[GGA-PBEsol] TiSiC2 (P63mc), Sc substituting for Ti, 1 in 8: length of lattice vector a = 3.225 Å, cell parameter along the c axis = 10.40 Å, average distance from the dopant site to its 4 nearest neighbors = 2.129 Å, volumetric strain based on volume per atom = 1.325 %
[GGA-PBEsol] zinc blende gallium monophosphide, neutral P self-interstitial (P_i), Ga-rich environment, 32 atoms per supercell (remark: doubtful: it includes the strain energy of another functional's geometry): formation energy E_f = 4.6 eV